Calculated properties

formula & space group & theory & binding energy of the lowest direct exciton [eV] & energy of the lowest bright exciton [eV] & refractive index at 589 nm with excitons \\
\hline
NbO5Sb & #85 & HSE06+BSE & 0.597 & 3.652 & 2.184 \\